Calculated properties

According to DFT (r2SCAN), a substitutional silicon impurity at the tin site (site 2 of 2) in AgSn2Sb3 (space group Cc, monoclinic) (sublattice concentration 1/12) has a lattice constant a of 7.876 Å, a lattice constant b of 13.74 Å, a lattice constant c of 7.884 Å, a mean distance from the doped site to its 4 nearest neighbours of 2.637 Å and a change in volume per atom of -1.526 %.

According to SevenNet-l3i5 (machine-learned potential), LiMgLa2Au4Zn4 (space group C2/m, monoclinic) has a transverse speed of sound in a polycrystal of 1.093 km/s and an elastic Debye temperature of 134.5 K.

According to hybrid DFT (HSE06), a (101) slab of Sr2PdIn2Sn4 (space group I4/mmm, tetragonal) (22.7 Å thin film) has a density of states within about 0.2 eV of the Fermi level of 0.341 states/eV per atom.

At the DFT (LDA) level, a substitutional tin impurity at the germanium site in Sc5Ge2Te2 (space group Cmce, orthorhombic) (sublattice concentration 1/8) shows a density of states within about 0.4 eV of the Fermi level of 0.834 states/eV per atom.